DFT results

We ran HSE06@PBE on cubic ordered Sn0.25Si0.75C (P-43m, #215) (+1.6% uniaxial strain parallel to [111]) and found that its calculated band gap is 2.40 eV.